DFT results

Q: What does r2SCAN give for a (10-10) slab of MAX-phase CGeHf2?
A: The surface energy is 1.81 J m-2.

Q: What does PBEsol give for a (10-10) slab of OZr3 (space group R-3c, rhombohedral)?
A: The surface energy is 2.01 J m-2.

Q: What does r2SCAN give for a (201) slab of AgSbTe (space group Pnma, orthorhombic)?
A: The surface energy is 0.27 J m-2.

Q: What does r2SCAN give for a (103) slab of Fe2Ge2Th (space group I4/mmm, tetragonal)?
A: The surface energy is 1.15 J m-2.

Q: What does r2SCAN give for a (10-11) slab of B2Fe6Si (space group P-62m, hexagonal)?
A: The surface energy is 2.22 J m-2.

Task: estimate the r2SCAN result for a (10-11) slab of AuSi (space group P63/mmc, hexagonal).
Answer: surface energy 0.30 J m-2

Q: What does r2SCAN give for the (211) surface of Mn3Fe13 (space group Amm2)?
A: The surface energy is 2.40 J m-2.

Q: What does r2SCAN give for a (110) slab of As4BeSi2Zn (space group I-4, tetragonal)?
A: The surface energy is 0.87 J m-2.